First-principles data

- Pca2₁ ZrO2 with 6.25% La on cation sites, compensated by vacancies on 1.56% of O sites, coherent with the (111) plane of the polar phase at +3% biaxial strain, in its own most stable orientation, one SQS supercell (Zr30La2O63): DFT (PBEsol) (remark: not checked against measurements) energy relative to the monoclinic film 47.1 meV per formula unit